Calculated properties

According to r2SCAN+rVV10, CaBi2 (space group Cmcm) (remark: doubtful: it includes the strain energy of another functional's geometry) has a formation energy of -0.62 eV per atom.
According to PET-OMAD-S (machine-learned potential), wurtzite CdS (space group P63mc) has a formation energy of -0.63 eV per atom. Experiment gives CdS (P63mc) a formation enthalpy of -161.9 kJ/mol (single crystal, 298 K).
At the GGA-PBEsol level, Zn2CdS3 (space group Cmc21) (remark: doubtful: it includes the strain energy of another functional's geometry) shows a formation energy of -0.75 eV per atom.
At the GGA-PBE level, RuNiGeSi (space group Pm) shows a formation energy of -0.44 eV per atom.
According to PW91, Cu4Al3 (space group C2/m) (remark: doubtful: it includes the strain energy of another functional's geometry) has a formation energy of -0.15 eV per atom.
At the PET-OMat-S (machine-learned potential) level, SeS3 (space group Im-3m) shows a formation energy of 0.49 eV per atom.
According to r²SCAN, BaSr2Zr2SnO9 (space group Cmmm) has a formation energy of -3.20 eV per atom.
According to revPBE+D3(BJ), Sn3Se5S (space group R3) (remark: doubtful: it includes the strain energy of another functional's geometry) has a formation energy of -0.43 eV per atom.
According to RPBE, ScVAl2 (space group Pmmm) (remark: doubtful: it includes the strain energy of another functional's geometry) has a formation energy of -0.24 eV per atom.
According to PET-OMAD-S (machine-learned potential), a 2D sheet of 1T-titanium diselenide (1 layer) (remark: doubtful: it includes the strain energy of another functional's geometry) has a formation energy of -1.12 eV per atom.
According to MACE-MPA-0 (machine-learned potential), cadmium chloride (space group R-3m) (remark: doubtful: it includes the strain energy of another functional's geometry) has a formation energy of -1.21 eV per atom. In experiments on it, the formation enthalpy is -391.5 kJ/mol (C19, 298.15 K).
At the MACE-MPA-0+D3(BJ) (machine-learned potential) level, Sr2TiSnO6 (space group I4/m) shows a formation energy of -2.95 eV per atom.
According to DFT-LDA, a sheet of TiSnS4 (space group P2/m) (1 layer) has a formation energy of -0.93 eV per atom.
According to r²SCAN, Bi6Sb2AsPO8Cl2 (space group P1) (remark: doubtful: it includes the strain energy of another functional's geometry) has a formation energy of -1.05 eV per atom.
According to GGA-PBE, ordered Zr0.5Ti0.5GeSi (space group P2) has a formation energy of -0.48 eV per atom.
At the DFT-LDA level, a 2D sheet of Ta2Te (space group P4/nmm) (1 layer) (remark: doubtful: it includes the strain energy of another functional's geometry) shows a formation energy of -0.17 eV per atom.
According to r²SCAN, Fe2CoRh (space group Fm-3m) (remark: doubtful: it includes the strain energy of another functional's geometry) has a formation energy of -0.18 eV per atom.
At the GGA-PBE level, Pd2AuAgCu2Sn2 (space group Pm) shows a formation energy of -0.18 eV per atom.
At the PET-OMAD-S (machine-learned potential) level, ordered Ga0.5Al0.5Sb0.75As0.25 (space group Fmm2) shows a formation energy of -0.17 eV per atom.
According to PBE+D3(BJ), Mg2Cd4Te5S (space group Cm) (remark: doubtful: it includes the strain energy of another functional's geometry) has a formation energy of -0.63 eV per atom.
At the PW91 level, Li9Si4 (space group P63/mmc) shows a formation energy of -0.27 eV per atom.
At the WC level, ordered Hf0.5Zr0.5GeO4 (space group I-4) (remark: doubtful: it includes the strain energy of another functional's geometry) shows a formation energy of -2.66 eV per atom.
At the DFT-LDA level, ordered Cd0.2Mg0.5Zn0.3Te (space group Pm) (remark: doubtful: it includes the strain energy of another functional's geometry) shows a formation energy of -0.59 eV per atom.
At the r²SCAN level, Zr2CoNiIn (space group Cmmm) (remark: doubtful: it includes the strain energy of another functional's geometry) shows a formation energy of -0.44 eV per atom.